DFT results

* tetragonal CdHgSe2 (space group P-4m2): PBE+D3 (remark: without LO-TO splitting) highest zone-center phonon frequency 195 cm⁻¹
* Mg2CdZnO4 (space group P4/mmm), -1% biaxial strain in the (100) plane: PW91 (remark: without LO-TO splitting) highest zone-center phonon frequency 570 cm⁻¹